InNb₈Sb (space group P4/mmm) | r2SCAN | volume 18.7 Å³ per atom